DFT results

compound, space group, method, result
orthorhombic Ga1 Y1 Zn1, "Imm2, No. 44", r²SCAN, ρλ along the worst axis 17.3 ×10⁻¹⁶ Ω m²
Zr2TaMo3, R-3m, r²SCAN, ρλ along the worst axis 15.8 ×10⁻¹⁶ Ω m²
monoclinic Fe1 Nb1 Te2, "P2₁/c, No. 14", r2SCAN+rVV10, ρλ along the worst axis 219 ×10⁻¹⁶ Ω m²; current spin polarization 76 %
monoclinic Rh1 Sr3 Zn3, "C2/m, No. 12", r²SCAN, ρλ along the worst axis 36.2 ×10⁻¹⁶ Ω m²